compound	case	functional	result
gaseous Ti(tBu)(OMe)3	-	PBE0-D3(BJ)	coordination bond length Ti-C, central atom to ligand 2.094 angstrom; coordination bond length Ti-O, central atom to ligand 1.785 angstrom; IAO partial charge of the central Ti atom 1.42 e; QTAIM charge on the central Ti 2.17 e
gaseous Ti(iPr)Cl3⁻	doublet, anion of: trichloro(isopropyl)titanium	ωB97X-D3(BJ)	Ti–C distance (center to ligand) 2.092 angstrom; shortest Ti–Cl bond length (central atom to ligand) 2.303 angstrom; longest center-to-ligand Ti–Cl distance 2.315 angstrom; smallest carbon–titanium–chlorine angle 99 deg; maximum bond angle θ(C-Ti-Cl) 107 deg; smallest angle subtended at titanium by two bonded chlorine atoms 109 deg
the transition state of the gas-phase silylation TiCpCl3 + SiH4 → Ti(SiH3)Cl3 + CpH	singlet path	ωB97X-D3(BJ)	Ti···C separation in the bond undergoing cleavage 2.38 angstrom; Mayer bond index of the breaking Ti···C bond 0.94; H···Si separation in the bond undergoing cleavage 1.91 angstrom; Mayer bond index of the breaking H···Si bond 0.26; Ti-Si distance (forming bond) 2.68 angstrom; Mayer bond index for the forming Ti-Si bond 0.65
gaseous Ti(CH2SiMe3)(NMe2)3	-	PBE0-D3(BJ)	coordination bond length Ti-C, central atom to ligand 2.110 angstrom; coordination bond length Ti-N, central atom to ligand 1.887 angstrom; IAO partial charge of the central Ti atom 1.32 e; QTAIM charge on the central Ti 2.07 e
Ti(CH<sub>3</sub>)Cl<sub>3</sub> + SiH<sub>2</sub> → Ti(SiH<sub>2</sub>CH<sub>3</sub>)Cl<sub>3</sub> (insertion, gas phase)	-	ωB97X-D3(BJ)	Ti–C interatomic distance for the bond that reacts in the first reactant 2.01 angstrom; Mayer bond order in reactant 1 of the Ti–C bond involved in the reaction 1.20; Hirshfeld charge q_Ti in reactant 1 0.45 e